{"formula": "monoclinic zirconium(IV) oxide", "sg": "P2_1/c, #14", "case": "Cu incorporated on the Zr sublattice, charge -2, spin 1/2, about C1 symmetry, nucleus: Cu with 4 O at 1.91 to 2.10 Å, part of the defect and with the most spin", "xc": "HSE06", "remark": "transition-metal guests' couplings missed their lab check; the orbital term is left out, and may be large", "⁶³Cu anisotropic HFCC T with A∥ = A_iso + 2T [MHz]": -287}
{"formula": "4H-carborundum", "case": "Cu incorporated on the Si sublattice, 4H polytype, charge -1, spin 1, on the hexagonal site of Si, about C3v symmetry, nucleus: Cu with 4 C at 2.00 to 2.03 Å, part of the defect and with the most spin", "xc": "HSE06", "remark": "transition-metal guests' couplings missed their lab check; not fully relaxed; the orbital term is left out, and may be large", "⁶³Cu anisotropic HFCC T with A∥ = A_iso + 2T [MHz]": -52.3}
{"formula": "wurtzite gallium mononitride", "case": "Cu incorporated on the Ga sublattice, charge +1, spin 3/2, about C3v symmetry, nucleus: Cu with 4 N at 1.96 Å, part of the defect and with the most spin", "xc": "PBEsol on HSE06 geometries", "remark": "transition-metal guests' couplings missed their lab check; the orbital term is left out, and may be large", "⁶³Cu anisotropic HFCC T with A∥ = A_iso + 2T [MHz]": 0.94}
{"formula": "rutile titanium(IV) oxide", "sg": "P4_2/mnm, #136", "case": "Cu incorporated on the Ti sublattice, charge +2, spin 5/2, about C1 symmetry, nucleus: Cu with 6 O at 1.95 to 1.97 Å, part of the defect and with the most spin", "xc": "HSE06", "remark": "transition-metal guests' couplings missed their lab check; a lower, rearranged state exists; the orbital term is left out, and may be large", "⁶³Cu anisotropic HFCC T with A∥ = A_iso + 2T [MHz]": -4.45}
{"formula": "HfZrO4", "sg": "Pc", "case": "Cu on Hf's site, polar orthorhombic phase, Hf and Zr in alternate (001) planes, charge 0, spin 3/2, about C1 symmetry, nucleus: Cu with 6 O at 1.96 to 2.17 Å, part of the defect and with the most spin", "xc": "DD-PBE0 on HSE06 geometries", "remark": "transition-metal guests' couplings missed their lab check; a lower, rearranged state exists; the orbital term is left out, and may be large", "⁶³Cu anisotropic HFCC T with A∥ = A_iso + 2T [MHz]": 14.7}